* rutile TiO2 (P42/mnm), Ga at the Ti position paired with Al at the Ti position, charge -1, spin 1/2, about C1 symmetry, nucleus: Ti with 6 O at 1.88 to 2.01 Å, 4.52 Å from the atom with the most spin: r2SCAN on HSE06 geometries (remark: this charge is never the stable one) ⁴⁷Ti quadrupolar coupling constant -20.1 MHz, N↑ − N↓ in the atom's Voronoi cell 0.000 electrons
* zinc blende GaAs, Ti at the Ga position, charge 0, spin 1/2, about D2d symmetry, nucleus: Ti with 4 As at 2.51 to 2.52 Å, part of the defect and with the most spin: DD-PBE0 on HSE06 geometries (remark: not checked against measurements) ⁴⁷Ti quadrupolar coupling constant 33.7 MHz